Simulation summary

compound & symmetry & theory & shear modulus [GPa] & Young's modulus [GPa] & experiment \\
\hline
Er3Pd8Sb4 & Fm-3m, cubic & r2SCAN meta-GGA & 33 & 91 & - \\
Ti2IrGa3 & P63/mmc & r2SCAN meta-GGA & 64 & 168 & - \\
cubic Na2WO4 & - & r2SCAN+rVV10 & 36 & 91 & - \\
Zr3O & R-3c, rhombohedral & r2SCAN meta-GGA & 65 & 168 & - \\
MgNi3 & Pm-3m & r2SCAN+rVV10 & 74 & 191 & - \\
HfTi2C3 & P-3m1, trigonal & r2SCAN meta-GGA & 188 & 453 & - \\
La2Zn5Al & Amm2, orthorhombic & DFT (PBEsol) & 42 & 104 & - \\
monoclinic Tm2(CN2)3 & - & r2SCAN+rVV10 & 53 & 139 & - \\
BaTi6O13 & P-1 & r2SCAN meta-GGA & 70 & 180 & - \\
Ba16Mn7GeO32 & C2/m & r2SCAN+U & 54 & 137 & - \\
MgZn4Se5 & P3m1 & r2SCAN meta-GGA & 26 & 68 & - \\
Ta4ZnB & P4/mcc & DFT (PBEsol) & 126 & 317 & - \\
TiPdCu2 & Pmmn, orthorhombic & r2SCAN meta-GGA & 54 & 147 & - \\
half-Heusler ScNiSb & - & r2SCAN meta-GGA & 74 & 183 & - \\
NiOsSb4 & P2_1/c, monoclinic & r2SCAN meta-GGA & 66 & 164 & - \\
chalcopyrite CdSnSb2 & - & r2SCAN meta-GGA & 20 & 52 & - \\
MgSnN2 & R-3m, rhombohedral & r2SCAN+rVV10 & 134 & 323 & - \\
Sr2SnS4 & Ama2 & r2SCAN meta-GGA & 17 & 45 & - \\
PbCu2SiS4 & P3_221, trigonal & r2SCAN meta-GGA & 27 & 70 & - \\
LiCl & P6_3mc, hexagonal & r2SCAN meta-GGA & 9 & 25 & LiCl (NaCl structure, Fm-3m): Young's modulus 47.97 GPa (polycrystal, 298 K, Voigt-Reuss-Hill average of single-crystal constants, from single-crystal elastic constants); LiCl (rock salt, Fm-3m): shear modulus 20.04 GPa (300 K, Hill average of measured single-crystal constants, ultrasonic pulse) \\
Mg6Ge2Si & Immm, orthorhombic & r2SCAN meta-GGA & 50 & 116 & - \\
Ti3Co20B6 & Fm-3m, cubic & DFT (PBEsol) & 124 & 323 & - \\
ErPd3Zn2 & P6_3/mmc, hexagonal & r2SCAN meta-GGA & 35 & 96 & - \\
GaCrO3 & R-3 & r2SCAN meta-GGA & 107 & 278 & - \\
ZnBeSe2 & I-42d & r2SCAN meta-GGA & 41 & 104 & - \\
Ba7PbW16O48 & C2/m, monoclinic & DFT (PBEsol) & 43 & 112 & - \\
Al5O6(BO3) & Cmc2_1, orthorhombic & r2SCAN+rVV10 & 84 & 218 & shear modulus 85 GPa (ceramic, 99% dense), Young's modulus 214 GPa (ceramic, 99% dense) \\
Sr3GaN3 & P63/m & r2SCAN meta-GGA & 41 & 103 & - \\
HgSO4 & Pmn21 & r2SCAN meta-GGA & 21 & 58 & - \\
Sr2Au3Bi & Fmmm, orthorhombic & r2SCAN meta-GGA & 16 & 42 & - \\
Zr3TaSe8 & R-3m & r2SCAN meta-GGA & 16 & 39 & - \\
MnGa4Al & I4/mcm & r2SCAN meta-GGA & 33 & 85 & - \\